MgCoGeO4 [Imma], +1% biaxial strain in the (010) plane, other dimensions held / PBEsol / mean NN distance 1.938 Å / minimum first-shell coordination distance d_min of O 1.869 Å / longest O–neighbour distance in the first coordination sphere 2.102 Å
cubic CuY [Pm-3m, No. 221], at 3 GPa / LDA / calculated bandgap energy 0.00 eV; vs observed: CuY (B2 (CsCl type), Pm-3m) at ambient pressure: band gap 0 eV (a metal, no gap)
rhombohedral CHfN4Zr4 [R-3m, No. 166] / LDA / density of states within about 0.2 eV of the Fermi energy 0.300 states/eV per atom
AgCuS [Cmcm], -2.4% uniaxial strain along [100] / PBEsol / E_strain 2.166 meV/atom / uniaxial tensile stress (negative in compression) -1.568 GPa
orthorhombic GeHf2O8Sn [Immm, No. 71], -0.8% biaxial strain parallel to (001) / r2SCAN+rVV10 / calculated bandgap energy 2.84 eV
hexagonal hafnium nitride [P63/mmc, No. 194] / PBE / formation enthalpy -1.65 eV per atom; vs observed: HfN (Fm-3m): formation enthalpy -369.3 kJ/mol (298 K)
orthorhombic Ge2HfSi2Ti [F222, No. 22], uniaxially strained by -1% along [100] / PET-OMat-S (machine-learned potential) / volume per atom 16.1 Å³/atom
cubic AuBiCuPd [F-43m, No. 216], at 5 GPa / PBE / calculated bandgap energy 0.00 eV